Computed values

[DFT (r2SCAN)] CuGaSnSe4 (space group I-4): density ρ = 5.36 g/cc, signed distance to the hull of all other phases (positive above) = 7 meV atom⁻¹, cohesive energy (E_coh) = 3.38 eV per atom; vs observed: CuGaSnSe4 (tetragonal): density = 5.42 g/cm³ (calculated from X-ray cell)
[DFT (r2SCAN)] ScInN2 (space group Pmc21): density ρ = 5.22 g/cc, signed distance to the hull of all other phases (positive above) = 149 meV atom⁻¹, cohesive energy (E_coh) = 4.99 eV per atom
[DFT (r2SCAN)] TbPd₂Ge₂ (space group I4/mmm): density ρ = 9.43 g/cc, signed distance to the hull of all other phases (positive above) = -28 meV atom⁻¹, total density of states (TDOS) at EF = 0.46 per eV per atom
[DFT (r2SCAN)] Ca₅Ta₄O₁₅ (space group P3̄c1): density ρ = 6.49 g/cc, signed distance to the hull of all other phases (positive above) = 3 meV atom⁻¹, cohesive energy (E_coh) = 6.87 eV per atom